First-principles data

According to SOGGA, PbCd₅Te₅S (space group #146) has a mixing energy relative to PbCd₅S₆ and PbCd₅Te₆ in the R3 structure of 15.34 meV/atom.